Simulation summary

## MoNbTa2C3 (R3m, #160), Mn replacing Ta (3-fold site), substitution level 1/8
HSE results
density of states within about 0.4 eV of the Fermi energy: 0.242 states/eV per atom
spin polarization around the Fermi energy: 2.33 %
total magnetic moment per cell: 4.168 Bohr magnetons
largest atomic spin magnetic moment: 3.868 Bohr magnetons

## MgY2AlN (P4/mmm), neutral Y vacancy, 30-atom cell
HSE results
density of states within about 0.4 eV of the Fermi energy: 0.297 states/eV per atom

## Ti4CN3 (Cmmm, #65), F replacing N (site 1 of 2), doped with 16.7% fluorine
mBEEF results
density of states within about 0.4 eV of the Fermi energy: 0.319 states/eV per atom

## Al4Ga3In3P6Sb4 (Cm, #8)
GGA-PBEsol results
average volume per atom: 25 A^3/atom

## Ti6C2O (P42/mnm, #136), B replacing C, doped with 12.5% boron
HSE results
density of states within about 0.4 eV of the Fermi energy: 0.394 states/eV per atom

## cobalt phosphosulphide (CoPS) (Pmn21, #31), (1 0 0) surface, 13.4 Å thick film
HISS results
electron affinity (EA): 4.6 eV

## Bi8Ag3Ca4 (P-4m2, #115), neutral missing Ag atom (site 3 of 3), 30 atoms per supercell, pure elements as reference
r²SCAN results
remark: doubtful: it includes the strain energy of another functional's geometry
formation energy: 0.1 eV

## RuTlOCl4, neutral Tl vacancy in a sheet, 28-atom cell
DFT-LDA results
electron work function: 6.8 eV